Computed values

- NiSnTe₂ [R-3m]: PET-OMat-S (machine-learned potential) lowest optical phonon at the zone centre (negative if imaginary) 66.25 cm⁻¹
- rutile (titania): DFT-LDA lowest optical phonon at the zone centre (negative if imaginary) 105.0 cm⁻¹
- hexagonal close-packed metallic rhodium, at 6 GPa: PET-OMat-S (machine-learned potential) lowest optical phonon at the zone centre (negative if imaginary) 140.8 cm⁻¹
- ordered Al₀.₅In₀.₅N [P3m1]: GGA-PBE lowest optical phonon at the zone centre (negative if imaginary) 144.3 cm⁻¹
- rock-salt ScS [Fm-3m], +2% biaxial strain in the (001) plane: r²SCAN lowest optical phonon at the zone centre (negative if imaginary) 276.6 cm⁻¹
- hcp rhenium [P6₃/mmc], +1.5% biaxial strain in the (0001) plane: GGA-PBEsol lowest optical phonon at the zone centre (negative if imaginary) 92.36 cm⁻¹
- YAgOTe [P3m1]: MACE-MPA-0 (machine-learned potential) (remark: doubtful: it relaxed to a cell whose proportions differ from the given one's by over 8%) lowest optical phonon at the zone centre (negative if imaginary) 41.73 cm⁻¹
- BN (boron nitride), nanosheet: GGA-PBE lowest optical phonon at the zone centre (negative if imaginary) 801.9 cm⁻¹
- α-magnesium metal, -0.8% biaxial strain in the (11-20) plane: GGA-PBEsol lowest optical phonon at the zone centre (negative if imaginary) 129.2 cm⁻¹
- In6P5As [C222], -2.4% biaxial strain in the (001) plane, other dimensions held: GFN1-xTB (tight binding) lowest optical phonon at the zone centre (negative if imaginary) 27.15 cm⁻¹
- CuRu [P4/mmm]: r²SCAN lowest optical phonon at the zone centre (negative if imaginary) 155.0 cm⁻¹
- CuZn2O3 [Imm2]: SevenNet-l3i5 (machine-learned potential) lowest optical phonon at the zone centre (negative if imaginary) 77.18 cm⁻¹
- Al₃PAs₂ [I-4m2]: GGA-PBE lowest optical phonon at the zone centre (negative if imaginary) 92.68 cm⁻¹, mean electronic relative permittivity 9.037, long-wavelength refractive index (mean over directions) 3.006
- Ga2AsBi [P-4m2], -2.25% biaxial strain in the (110) plane, other dimensions held: AM05 lowest optical phonon at the zone centre (negative if imaginary) 40.05 cm⁻¹
- AlOs₂Mo [Fm-3m]: r²SCAN+rVV10 lowest optical phonon at the zone centre (negative if imaginary) 180.0 cm⁻¹
- Se (selenium) [P3₁21]: PET-OMat-S+D3(BJ) (machine-learned potential) lowest optical phonon at the zone centre (negative if imaginary) 114.7 cm⁻¹
- YTaO4 [Cmmm]: GGA-PBEsol lowest optical phonon at the zone centre (negative if imaginary) -97.74 cm⁻¹, mean electronic relative permittivity 4.916, long-wavelength refractive index (mean over directions) 2.217
- hexagonal-diamond germanium [P6₃/mmc], -1.5% uniaxial strain along [11-20]: Tersoff (force field) lowest optical phonon at the zone centre (negative if imaginary) 111.5 cm⁻¹
- SrRbBr₂I [P4/mmm]: GGA-PBE lowest optical phonon at the zone centre (negative if imaginary) -36.60 cm⁻¹
- NbSe₂ (niobium diselenide), nanosheet, +0.5% biaxial strain in its plane: r²SCAN lowest optical phonon at the zone centre (negative if imaginary) 128.1 cm⁻¹
- chalcopyrite magnesium silicon phosphide [I-42d], +0.8% uniaxial strain along [001]: GGA-PBEsol lowest optical phonon at the zone centre (negative if imaginary) 113.9 cm⁻¹
- SrMgF₄ (strontium magnesium fluoride) [R-3m]: GGA-PBE lowest optical phonon at the zone centre (negative if imaginary) -115.2 cm⁻¹
- PbSi3C3Sn [Cm]: PET-OMat-S (machine-learned potential) lowest optical phonon at the zone centre (negative if imaginary) 26.85 cm⁻¹
- LaScO₃ (lanthanum scandate) [P3m1]: GGA-PBEsol lowest optical phonon at the zone centre (negative if imaginary) 133.3 cm⁻¹